DFT results

Cu2TiCl6(001) surface in No. 2, slab: large; the study of adsorption in HSE06 (starting from r2SCAN+rVV10's structures); E_ads of CO (HSE06): -0.53 eV
AgCuAl2S4(100) surface in No. 82, slab: large; the study of adsorption in HSE06 (starting from r2SCAN's structures); E_ads of CO (HSE06): -0.52 eV
CuAlSn2P4(010) surface in No. 31, slab: large; the study of adsorption in HSE06 (starting from r2SCAN+rVV10's structures); E_ads of CO (HSE06): -0.47 eV
Cu2BeSiSe2S2 in C2, (20-1) surface; the study of adsorption in HSE06 (starting from r2SCAN's structures); E_ads of CO (HSE06): -0.81 eV
AgCuTh2N2Se2(010) surface in No. 49, slab: large; the study of adsorption in HSE06 (starting from r2SCAN's structures); E_ads of CO (HSE06): -0.28 eV
NiTa2O6 in P42/mnm, (110) surface, slab: large; the study of adsorption in HSE06 (starting from r2SCAN's structures); E_ads of CO (HSE06): -0.62 eV
AgCuReCl6(0001) surface in No. 148; the study of adsorption in HSE06 (starting from r2SCAN+rVV10's structures); E_ads of CO (HSE06): -0.51 eV
Ba3HfTi2O9(01-12) surface in No. 164, slab: large; the study of adsorption in HSE06 (starting from r2SCAN's structures); E_ads of CO (HSE06): -0.31 eV
beta-Hg2MoO4(102) surface; the study of adsorption in HSE06 (starting from r2SCAN+rVV10's structures); E_ads of CO (HSE06): -0.06 eV
V2S3(10-1) surface in No. 11; the study of adsorption in HSE06 (starting from r2SCAN's structures); E_ads of CO (HSE06): -0.63 eV
Lu2S3 in R-3c, (0001) surface; the study of adsorption in HSE06 (starting from r2SCAN's structures); E_ads of CO (HSE06): -0.05 eV
YAgZnAs2 in P3m1, (11-20) surface, slab: large; the study of adsorption in HSE06 (starting from r2SCAN's structures); E_ads of CO (HSE06): -0.46 eV
Sn3O4(100) surface in No. 14; the study of adsorption in HSE06 (starting from r2SCAN+rVV10's structures); E_ads of CO (HSE06): -0.01 eV
MnAl2O4 spinel in Fd-3m, (100) surface, slab: large; the study of adsorption in HSE06 (starting from r2SCAN's structures); E_ads of CO (HSE06): -0.45 eV
SmTaON2(100) surface in No. 19; the study of adsorption in HSE06 (starting from r2SCAN's structures); E_ads of CO (HSE06): -1.42 eV
Be2SnSiP4 in Pmn21, (010) surface, slab: large; the study of adsorption in HSE06 (starting from r2SCAN+rVV10's structures); E_ads of CO (HSE06): -0.55 eV